Computed values

When L10 PdFe is calculated with EAM (force field), the modulus of rigidity (Hill average) is 55.50 GPa, the Young's modulus E in the Hill approximation is 150.6 GPa and the energy relative to the P63/mmc phase is -45.04 meV atom⁻¹.